First-principles data

Formula  Symmetry  System  Theory  Remark  Result
Ag4Ti3  I4/mmm  neutral Ag vacancy (V_{Ag}) (next to 9 Ag and 5 Ti), 35-site supercell, μ_Ag at the Ag-rich limit  optB88-vdW  doubtful: it includes the strain energy of another functional's geometry  formation enthalpy 1.06 eV
Nb3Ti13  Amm2  Hf dopant on a Ti site (Hf_{Ti}) (site 1 of 7), site fraction 1/26  r2SCAN  -  a-axis lattice constant 6.567 Å; lattice parameter b 8.909 Å; cell parameter along the c axis 9.625 Å; average distance from the impurity site to the 10 nearest atoms 2.933 Å; change in cell volume per atom 0.971 %